Simulation summary

According to r²SCAN on HSE06 geometries, the point defect Y_Zr in ordered Hf0.5Zr0.5O2 [Pc] (polar orthorhombic phase, Hf and Zr in alternate (001) planes, charge +1, spin 1, about C1 symmetry, nucleus: O with 2 Zr at 2.07 to 2.15 Å and 1 Hf at 2.16 Å, 2.58 Å from the atom with the most spin) (remark: a lower, rearranged state exists; in a test radical the isotropic part was over 25% off the all-electron value) has an isotropic hyperfine interaction with the oxygen-17 nucleus of -9.38 MHz and an anisotropic ¹⁷O hyperfine coupling constant b (A∥ = a + 2b) of -9.01 MHz.

At the PBEsol on HSE06 geometries level, the (Y_Zr + N_O) complex in baddeleyite (O2Zr) (charge -1, spin 1/2, on the O site with 4 Zr at a mean 2.21 Å, about C1 symmetry, nucleus: O with 3 Zr at 2.14 to 2.21 Å and 1 Y at 2.25 Å, 2.75 Å from the atom with the most spin) (remark: this charge is never the stable one) shows an isotropic hyperfine interaction with the oxygen-17 nucleus of -5.02 MHz, an anisotropic ¹⁷O hyperfine coupling constant b (A∥ = a + 2b) of -5.09 MHz, a ¹⁷O quadrupole coupling constant of 1.29 MHz and a Voronoi atomic spin population ρ of 0.030 electrons.

According to PBEsol on HSE06 geometries, the (V_O + Zn_Al) complex in sapphire (Al2O3) (charge +2, spin 1/2, about C1 symmetry, nucleus: O with 3 Al at 1.84 to 2.03 Å and 1 Zn at 2.01 Å, 2.55 Å from the atom with the most spin) has an isotropic hyperfine interaction with the oxygen-17 nucleus of -18.1 MHz, an anisotropic ¹⁷O hyperfine coupling constant b (A∥ = a + 2b) of -23.0 MHz and a Voronoi atomic spin population ρ of 0.141 electrons.

At the DFT-HSE06 level, the (V_O + Si_Hf) complex in ferroelectric orthorhombic HfO2 (charge -1, spin 1/2, on the O site with 3 Hf at a mean 2.10 Å, about C1 symmetry, nucleus: O with 1 Si at 1.75 Å and 2 Hf at 2.08 to 2.24 Å, 1.75 Å from the atom with the most spin) (remark: the electron may be partly the host's own) shows an isotropic hyperfine interaction with the oxygen-17 nucleus of -16.5 MHz, an anisotropic ¹⁷O hyperfine coupling constant b (A∥ = a + 2b) of -5.57 MHz, a Voronoi atomic spin population ρ of 0.037 electrons, a PAW-sphere s spin population of the atom of 0.002 electrons and a PAW-sphere p spin population of the atom of 0.020 electrons.

According to r²SCAN on HSE06 geometries, the point defect Cu_Hf in zircon-type HfO4Si (charge -1, spin 1, about C2v symmetry, nucleus: O with 1 Si at 1.63 Å and 2 Hf at 2.13 to 2.29 Å, 4.44 Å from the atom with the most spin, mean of 2 alike) (remark: in a test radical the isotropic part was over 25% off the all-electron value) has an isotropic hyperfine interaction with the oxygen-17 nucleus of -2.42 MHz and an anisotropic ¹⁷O hyperfine coupling constant b (A∥ = a + 2b) of -1.64 MHz.

At the DD-PBE0 on HSE06 geometries level, the (Fe_Ga + F_O) complex in β-Ga2O3 (charge 0, spin 2, on the O site with 3 Ga at a mean 1.91 Å and the Ga site with 6 O at a mean 2.00 Å, about C1 symmetry, nucleus: O with 2 Ga at 1.80 to 1.90 Å and 1 Fe at 2.06 Å, 2.06 Å from the atom with the most spin) shows an isotropic hyperfine interaction with the oxygen-17 nucleus of -11.3 MHz, an anisotropic ¹⁷O hyperfine coupling constant b (A∥ = a + 2b) of -1.76 MHz, a ¹⁷O quadrupole coupling constant of -4.47 MHz and a Voronoi atomic spin population ρ of 0.046 electrons.